Computed values

r2SCAN on HSE06 geometries predicts that a Be substitutional on Ga adjacent to an Al substitutional on Ga in wurtzite gallium mononitride (charge 0, spin 1/2, about Cs symmetry, nucleus: Ga with 4 N at 1.93 to 1.95 Å, 1.94 Å from the atom with the most spin, mean of 2 alike) (remark: the isotropic part lacks core polarization; in a test radical the isotropic part was over 25% off the all-electron value) has a ⁶⁹Ga isotropic hyperfine coupling of -96.4 MHz and a b(⁶⁹Ga) (axial hf term, A∥ = a + 2b) of -0.32 MHz.